Calculated properties

compound	space group	system	theory	result
TaSnS₄	-	two-dimensional (2D) nanosheet, in-plane uniaxial ε = -0.75%, ⊥ shortest lattice translation	CHGNet 0.3.0 (machine-learned potential)	strain energy E_s 0.248 meV atom⁻¹; σ_2D (uniaxial, tensile positive) -0.252 N/m
delafossite CuInO2	R-3m	+2.25% biaxial strain in the (0001) plane	r2SCAN	strain energy E_s 8.452 meV atom⁻¹; mean biaxial stress (tension positive) 4.244 GPa
willemite-II Si₃N₄	-	under uniaxial strain of +1% in the [111] direction	r2SCAN	strain energy E_s 1.590 meV atom⁻¹; uniaxial stress (tension positive) 5.312 GPa
ordered ZrPCl₀.₅Br₀.₅	-	two-dimensional (2D) nanosheet, under an in-plane biaxial strain of -2%	PBEsol	strain energy E_s 0.774 meV atom⁻¹; avg. in-plane σ_2D (tension > 0) -0.055 N/m
ordered CdS₀.₂₅Se₀.₂₅Te₀.₅	Pm	+2.4% (001) biaxial strain, out-of-plane dimension fixed	PET-OMAD-S (machine-learned potential)	strain energy E_s 10.69 meV atom⁻¹; mean biaxial stress (tension positive) 2.244 GPa
La₂YAl₃O₉	P3̄m1	under uniaxial strain of +1.6% in the [112̄0] direction	SevenNet-l3i5 (machine-learned potential)	strain energy E_s 2.566 meV atom⁻¹; uniaxial stress (tension positive) 4.714 GPa
Mg₂AsCl	R3m	(0001)-plane biaxial strain: +3%	LAK	strain energy E_s 13.28 meV atom⁻¹; mean biaxial stress (tension positive) 2.560 GPa
Ti₂AgCu	P4mm	+1.5% (001) biaxial strain, out-of-plane dimension fixed	PET-OMat-S (machine-learned potential)	strain energy E_s 5.443 meV atom⁻¹; mean biaxial stress (tension positive) 3.559 GPa